Calculated properties

Task: estimate the r2SCAN result for Se_{Sb} in trigonal In2Al2As3Sb (P3m1, trigonal) (1 in 4).
Answer: unit cell dimension a 4.231 Å, unit-cell parameter c 13.99 Å, average distance from the dopant site to its 4 nearest neighbors 2.657 Å and volumetric strain based on volume per atom -0.479 %

Q: What does PBEsol give for monoclinic Ca2MoO5 (C2, monoclinic) (remark: doubtful)?
A: The harmonic average of the effective mass of holes over crystal directions is 2.366 mₑ.

Q: What does WC give for In_{Ga}^× (site 1 of 4) in trigonal InGa4Al3N8 (P3m1, trigonal) (48-atom cell, from the pure elements) (remark: doubtful: it includes the strain energy of another functional's geometry)?
A: The ΔE_f is 1.57 eV.

Task: estimate the HSEsol result for the (010) surface of orthorhombic K2AuAgO4 (Amm2, orthorhombic) (6.4 Å film).
Answer: ionization energy 4.99 eV

Task: estimate the r2SCAN result for rhombohedral PtPd2Ge4 (R-3m, rhombohedral).
Answer: average volume per atom 17.5 Å^3/atom

Q: What does r²SCAN+D3(BJ) give for a neutral S vacancy (site 2 of 3) in In2Ga2S3Se (R3m) (32-atom cell)?
A: The theoretical width of the largest electronic gap close to E_F is 0.686 eV and the theoretical energy of the lowest unoccupied state relative to the highest occupied state is 0.686 eV.

Task: estimate the r²SCAN+rVV10 result for TaCo6Si6 (P6/mmm).
Answer: enthalpy of formation -0.43 eV/atom

Q: What does r²SCAN+SOC give for V_{Sc}^× (11-fold site) in tetragonal Sc5Sn2Sb (I4/mcm, tetragonal) (32-atom cell) (remark: doubtful: the average over energy may be far from the value at the Fermi level itself, and can even change the other way)?
A: The D(E) averaged from about 0.4 eV below to about 0.4 eV above E_F is 1.004 states/eV per atom.

Task: estimate the LDA result for monoclinic Cs2SnBrClI2 (C2/m, monoclinic).
Answer: average volume per atom 40.4 Å^3/atom

Task: estimate the r²SCAN+SOC result for V_{Pd}^× (14-fold site) in tetragonal La2Pd5Ge2 (P4/mmm, tetragonal) (36-atom cell).
Answer: D(E) averaged from about 0.4 eV below to about 0.4 eV above E_F 0.484 states/eV per atom

Q: What does PBEsol give for Cr substituting for Ni in La2NiPtO6 (C2/m) (1 in 4) (remark: not the ground state)?
A: The total magnetic moment per cell is 8 μ_B.

Q: What does LDA give for the (110) surface of monoclinic HgZn2S3 (P21, monoclinic) (3.8 Å film) (remark: doubtful: it includes the strain energy of another functional's geometry)?
A: The surface energy γ is 0.39 J/m².

Task: estimate the MS0 result for stannite Cu2HgSiTe4 (I-42m, tetragonal).
Answer: theoretical width of the largest electronic gap close to E_F 0.224 eV and theoretical energy of the lowest unoccupied state relative to the highest occupied state 0.224 eV

Task: estimate the PBEsol result for the (10-10) surface of trigonal Ba3MnSb2O6 (P-3m1, trigonal) (15.0 Å film) (remark: doubtful).
Answer: largest local magnetic moment (spin contribution) 3.815 μ_B

Q: What does PBEsol give for the (010) surface of orthorhombic Fe5Ni6Cu (Cmmm, orthorhombic) (10.5 Å film)?
A: The magnetic moment per atom is 1.46 μB per atom.

Task: estimate the r2SCAN result for Zr3Cu4Al2 (C2/m).
Answer: enthalpy of formation -0.30 eV/atom

Task: estimate the MACE-MPA-0 (machine-learned potential) result for rhombohedral In6AlP5Sb2 (R3m, rhombohedral).
Answer: VRH shear modulus G 22.09 GPa, VRH-averaged elastic modulus E 58.67 GPa, elastic stiffness coefficient c11 91.47 GPa, elastic stiffness coefficient c12 41.26 GPa, elastic stiffness coefficient c13 37.28 GPa and elastic stiffness coefficient c33 97.93 GPa

Q: What does PBEsol give for trigonal BaTlAs (P3m1, trigonal)?
A: The lowest zone-centre optic mode frequency (negative when imaginary) is 85.16 cm-1.

Task: estimate the r2SCAN result for V_{O}^× (next to 1 Rh) in trigonal Ba3Rh2BiO9 (P-3m1, trigonal) (30-atom cell, from the pure elements).
Answer: ΔE_f 2.11 eV

Task: estimate the HSEsol result for L12 TiPd3.
Answer: D(E) averaged from about 0.4 eV below to about 0.4 eV above E_F 0.471 states/eV per atom

Task: estimate the SOGGA result for monoclinic NaCdSbS3 (C2/c, monoclinic).
Answer: average volume per atom 21.9 Å^3/atom

Task: estimate the HSE06 result for the (110) surface of tetragonal Hf2ZrC3 (I4/mmm, tetragonal) (9.3 Å film).
Answer: work function 4.07 eV

Q: What does HSE06+D3(BJ) give for N substituting for S (site 1 of 4) in 6R-TaS2 (R3m) (1 in 16) (remark: doubtful: the cells may differ in a second way, such as a distortion that only some of them made, so their differences needn't come from the stated change)?
A: The D(E) averaged from about 0.4 eV below to about 0.4 eV above E_F is 0.332 states/eV per atom.

Task: estimate the HSE06 result for orthorhombic SrEuMg2Bi4 (Cmcm, orthorhombic).
Answer: enthalpy of formation -0.70 eV/atom

Task: estimate the PET-OMAD-S (machine-learned potential) result for Ge_{Si} (site 1 of 2) in orthorhombic Hf2NiSi3 (Fmmm, orthorhombic) (1 in 18).
Answer: substitution energy 0.61 eV

Q: What does HSE06+D3(BJ) give for orthorhombic Sn2ZnO3 (Pmn21, orthorhombic)?
A: The conduction-band effective mass is 0.43 mₑ.

Task: estimate the r²SCAN+D3(BJ)-ATM result for Br_{Te} (next to 2 Sb and 1 Sc) in triclinic ScSbSe2Te (P1, triclinic) (1 in 6).
Answer: substitution energy 0.07 eV

Task: estimate the PBEsol+DMFT result for a thin (100)-oriented layer of MoFePtNi (about 7 Å thick, with Mn for the outermost Fe).
Answer: maximum dynamically screened moment of a d shell in the paramagnetic state 3.838 μ_B and largest instantaneous d-shell magnetic moment 3.947 μ_B

Q: What does PET-OMAD-S (machine-learned potential) give for tetragonal PdZrSb2 (P4/nmm, tetragonal)?
A: The VRH shear modulus G is 37.32 GPa, the VRH-averaged elastic modulus E is 100.2 GPa, the elastic stiffness coefficient c11 is 144.7 GPa, the elastic stiffness coefficient c12 is 97.11 GPa, the elastic stiffness coefficient c13 is 85.03 GPa and the elastic stiffness coefficient c33 is 132.3 GPa.

Task: estimate the HSE06 result for the (001) surface of tetragonal V4Al5 (I4/mmm, tetragonal) (3.5 Å film).
Answer: D(E) averaged from about 0.2 eV below to about 0.2 eV above E_F 0.766 states/eV per atom

Q: What does PBEsol give for V_{La}^× (next to 6 Al, 2 Au and 3 La) in monoclinic La3AuAl3 (C2/m, monoclinic) (42-atom cell)?
A: The D(E) averaged from about 0.4 eV below to about 0.4 eV above E_F is 0.716 states/eV per atom.

Q: What does r²SCAN+SOC give for the (11-20) surface of rhombohedral In4GaTe3Se2 (R-3m, rhombohedral) (8.4 Å film)?
A: The work function is 4.48 eV.